{"compound": "SrLaAuIn", "space_group": "No. 216", "method": "r²SCAN+SOC", "N(E) within ~0.2 eV of EF [states/eV per atom]": 0.715, "average Fermi velocity [10⁵ m/s]": 4.371}
{"compound": "FePd", "space_group": "I41/amd", "method": "HSE06", "N(E) within ~0.2 eV of EF [states/eV per atom]": 0.657, "degree of spin polarisation around EF [%]": -65.39, "max. atomic spin moment ms [μ_B]": 3.519, "lab value": "FePd (CuAu (L1_0) type, ordered, P4/mmm): ordered moment 2.9 μB (for Fe, extrapolated to 0 K, neutron diffraction and magnetization)"}
{"compound": "TaW4Ti", "space_group": "No. 35", "method": "SCAN", "N(E) within ~0.2 eV of EF [states/eV per atom]": 0.826}
{"compound": "NiInBi", "space_group": "No. 186", "method": "AM05", "N(E) within ~0.2 eV of EF [states/eV per atom]": 0.563}
{"compound": "Ge3Si6C", "space_group": "R3m", "method": "PBEsol", "N(E) within ~0.2 eV of EF [states/eV per atom]": 0.100}
{"compound": "Zr2In", "space_group": "No. 139", "method": "BLYP", "N(E) within ~0.2 eV of EF [states/eV per atom]": 1.133, "average Fermi velocity [10⁵ m/s]": 3.195}
{"compound": "Heusler ScPd2In", "space_group": "No. 225", "method": "LDA", "N(E) within ~0.2 eV of EF [states/eV per atom]": 0.485, "average Fermi velocity [10⁵ m/s]": 6.406}
{"compound": "MoPt2", "space_group": "No. 71", "system": "ε_[010] = -3%, uniaxial", "method": "r2SCAN", "N(E) within ~0.2 eV of EF [states/eV per atom]": 0.591, "average Fermi velocity [10⁵ m/s]": 5.309, "strain energy per atom [meV/atom]": 10.94, "uniaxial stress (tension positive) [GPa]": -7.644}
{"compound": "CrMo3Ru2", "space_group": "R-3m", "system": "+2.4% biaxial strain in the (11-20) plane, other dimensions held", "method": "HSE06", "remark": "doubtful", "N(E) within ~0.2 eV of EF [states/eV per atom]": 0.552}
{"compound": "TiAl5", "space_group": "No. 8", "method": "r²SCAN+D3(BJ)+SOC", "N(E) within ~0.2 eV of EF [states/eV per atom]": 0.471}
{"compound": "NbZrCN", "space_group": "No. 160", "method": "rev-vdW-DF2", "N(E) within ~0.2 eV of EF [states/eV per atom]": 0.334, "average Fermi velocity [10⁵ m/s]": 6.617}
{"compound": "CaGe", "space_group": "Cmcm", "method": "r2SCAN", "N(E) within ~0.2 eV of EF [states/eV per atom]": 0.365}
{"compound": "MoRu", "space_group": "No. 59", "method": "WC", "N(E) within ~0.2 eV of EF [states/eV per atom]": 0.980, "average Fermi velocity [10⁵ m/s]": 4.140}
{"compound": "Ga2AlPSb2", "space_group": "No. 156", "system": "biaxial ε∥ = -2%, (10-10) plane", "method": "vdW-DF3-opt2", "N(E) within ~0.2 eV of EF [states/eV per atom]": 0.044}
{"compound": "WRuCoNi", "space_group": "Pmmm", "system": "+1% biaxial strain in the (001) plane", "method": "WC", "N(E) within ~0.2 eV of EF [states/eV per atom]": 0.725, "average Fermi velocity [10⁵ m/s]": 2.742, "degree of spin polarisation around EF [%]": -31.00, "max. atomic spin moment ms [μ_B]": 0.584}
{"compound": "ordered LaAuSb0.5P0.5", "space_group": "No. 156", "method": "PBEsol", "N(E) within ~0.2 eV of EF [states/eV per atom]": 0.463, "G_VRH [GPa]": 39.82, "polycrystalline Young's modulus (Hill) [GPa]": 103.8, "C11 [GPa]": 162.1, "C12 [GPa]": 74.52, "C13 [GPa]": 61.91}
{"compound": "YNiCuZn", "space_group": "No. 160", "method": "r2SCAN", "N(E) within ~0.2 eV of EF [states/eV per atom]": 0.543, "average Fermi velocity [10⁵ m/s]": 5.488, "direction-averaged Drude plasma frequency [eV]": 5.603, "basal-plane Drude plasma energy ħω_p [eV]": 6.263, "intraband plasma frequency ωp (E ∥ c) [eV]": 3.966, "ρ0λ averaged over transport directions [10⁻¹⁶ Ω m²]": 10.00}
{"compound": "ZrTaFe2", "space_group": "No. 123", "method": "r²SCAN+SOC", "N(E) within ~0.2 eV of EF [states/eV per atom]": 0.679, "max. atomic spin moment ms [μ_B]": 1.440, "max. abs. orbital moment on a single atom [μ_B]": 0.028}
{"compound": "LaAuZnGa2", "space_group": "I-4m2", "method": "r2SCAN", "N(E) within ~0.2 eV of EF [states/eV per atom]": 0.346, "direction-averaged Drude plasma frequency [eV]": 5.511, "basal-plane Drude plasma energy ħω_p [eV]": 5.245, "intraband plasma frequency ωp (E ∥ c) [eV]": 6.008, "ρ0λ averaged over transport directions [10⁻¹⁶ Ω m²]": 14.12, "in-plane ρλ product [10⁻¹⁶ Ω m²]": 15.69}
{"compound": "1T-tantalum diselenide", "space_group": "No. 164", "system": "+2% uniaxial deformation along [1-100], cell otherwise fixed", "method": "PBEsol", "N(E) within ~0.2 eV of EF [states/eV per atom]": 0.560, "average Fermi velocity [10⁵ m/s]": 4.909}
{"compound": "Pb2ZnSnTe4", "space_group": "No. 166", "system": "using the Pb2CdSnTe4 cell parameters", "method": "r2SCAN", "N(E) within ~0.2 eV of EF [states/eV per atom]": 0.026}
{"compound": "MoCo", "space_group": "No. 123", "system": "biaxial ε∥ = +2%, (001) plane", "method": "r2SCAN", "N(E) within ~0.2 eV of EF [states/eV per atom]": 0.623, "average Fermi velocity [10⁵ m/s]": 5.314, "strain energy per atom [meV/atom]": 14.51, "mean in-plane stress (negative in compression) [GPa]": 9.024}
{"compound": "V5Al", "space_group": "No. 65", "system": "under 20 GPa", "method": "HSE06", "N(E) within ~0.2 eV of EF [states/eV per atom]": 0.558}
{"compound": "MgLuCu3Ag", "space_group": "R3m", "system": "on the lattice of MgScCu3Ag", "method": "optB86b-vdW", "N(E) within ~0.2 eV of EF [states/eV per atom]": 0.491}